## zirconium pyroarsenate [P21]
r²SCAN results
enthalpy of formation: -2.03 eV per atom